Computed values

Formula & Symmetry & Case & Method & Remark & Result \\
\hline
orthorhombic Fe6TmGe4Si2 & Cmcm & - & PBE & - & cell parameter a 8.100 Å; cell length b 17.28 Å; c 5.001 Å \\
ordered PbZr$_{0.5}$Ti$_{0.5}$O$_{3}$ & Pmm2, #25 & +1% biaxial strain in the (001) plane, other dimensions held & PBEsol & without LO-TO splitting & highest Γ-point phonon frequency 701 cm⁻¹ \\
RhCo & P3m1, #156 & +2.4% biaxial strain in the (0001) plane, other dimensions held & PBEsol & - & density of electronic states g(E) within roughly 0.2 eV on either side of the Fermi level 1.381 states/eV per atom; mean Fermi velocity ⟨v$_{F}$⟩ 2.790 10⁵ m/s; spin polarization P close to the Fermi level -11.87 %; largest on-site spin moment 1.699 μ_B; energy difference ΔE with respect to the unstrained lattice 25.35 meV atom⁻¹; ⟨σ$_{∥}$⟩ (tension positive) 13.16 GPa \\
Si2GeO6 & C2 & +2.4% biaxial strain in the (001) plane & rev-vdW-DF2 & - & effective mass of electrons 0.53 m₀ \\